First-principles data

Compound; Symmetry; Theory; Magnetisation [T]; Spin polarisation at Fermi level [%]
tetragonal Zr2Co2Pt; #127; DFT-r2SCAN; 0.21; 10
orthorhombic Cu2C2N3H2Cl2; #74; DFT-r2SCAN; 0.081; -100